crystal; symmetry; system; method; density of states within about 0.2 eV of the Fermi level [states/eV per atom]
Ti₆Ir₅(010); No. 65; 19.0 Å thin film; r2SCAN; 0.689